Calculations on Si at the Σ3 (111)[1-10] symmetric tilt grain boundary in bcc W (interstitial, 5.75 solute atoms per nm²) with r2SCAN meta-GGA (remark: the solute changed the boundary's structure) yield a minimum Si–W separation of 2.39 Å, a Bader charge on the silicon solute of -0.41 e and an expansion normal to the boundary relative to the clean boundary of 0.55 Å.